TlAcTe2 in P4/mmm; r2SCAN+rVV10; magnetic moment: 0.0 μB/atom
NiCo$_2$O$_3$ in P$\bar{3}$m1; r2SCAN+rVV10; magnetic moment: 0.0 μB/atom
A15 Zr$_3$Au; r²SCAN; magnetic moment: 0.0 μB/atom
CH$_9$P$_2$O$_2$N in P1; r2SCAN+rVV10; magnetic moment: 0.0 μB/atom
RbCrCl$_3$ in C2/c; r2SCAN+U; magnetic moment: 0.0 μB/atom
CsMn$_2$Sb$_2$ in Pmmn; r²SCAN; magnetic moment: 0.0 μB/atom
CdMn$_3$O$_6$ in R$\bar{3}$; r2SCAN+U; magnetic moment: 1.1 μB/atom
Na3AuTe2 in R-3c, No. 167; r²SCAN; magnetic moment: 0.0 μB/atom
MnCrNbO$_6$ in P312; r2SCAN+rVV10; magnetic moment: 0.0 μB/atom
CsSbP2O7 in P312; r²SCAN; magnetic moment: 0.0 μB/atom
RbAgCoF$_6$ in P4/nmm; r2SCAN+U; magnetic moment: 0.0 μB/atom
LuCoO3 perovskite in Pnma; GGA-PBEsol; magnetic moment: 0.0 μB/atom